DFT results

With r2SCAN ΔSCF on r2SCAN+rVV10 geometries, we obtain for an O atom (in C4H10O3P; bonded to H and P) of reacted BuPO3H2 (split into C4H10O3P (on Si) and H (on O)) on dried amorphous SiO2, with strained, exposed Si and 1.4 free OH per nm² (coverage 0.69 per nm²) (remark: its lab check passed, but had no case like this; one small patch, and a learned potential made the glass; the surface is metastable, as it has a lower form; other products may be lower) an O 1s core ionization energy (relative to the vacuum level of the surface with no adsorbate, calibrated using one experimental peak) of 539.81 eV, a ΔE$_{B}$(O 1s) relative to the substrate line of 1.65 eV, an O 1s core-level shift excluding final-state screening, relative to the same line of the substrate of 1.02 eV and a final-state (screening) contribution to the O 1s binding energy shift from the substrate line of 0.63 eV.

Calculations on a surface O atom (bonded to H and Al, and to Ga of the adsorbate; level with the adsorbate-free surface's top heavy atom) beside intact adsorbed GaCl3 on a-Al$_{2}$O$_{3}$ (7.2 OH/nm²) (surface coverage 0.90 nm⁻²) with HSE06 ΔSCF on r2SCAN+rVV10 geometries (remark: its lab check passed, but had no case like this; one small patch, and a learned potential made the glass; the surface is metastable, as it has a lower form; a bond of the surface opens) yield an O 1s core ionization energy (relative to the vacuum level of the surface with no adsorbate, calibrated using one experimental peak) of 538.06 eV and a ΔE$_{B}$(O 1s) relative to the substrate line of 2.07 eV.